Calculated properties

Compound; Case; Method; Remark; Transition level above valence band of ZnO (+2/+1) [eV]; Transition level above valence band of ZnO (+2/0) [eV]
an O vacancy with added 2 H near the interface of amorphous Al2O3 on ZnO(11-20); 0.5 Å into the ZnO from interface 1; hybrid DFT (HSE06); "one site in one model; one charge is only metastable; this method missed its lab check"; 5.32; 3.15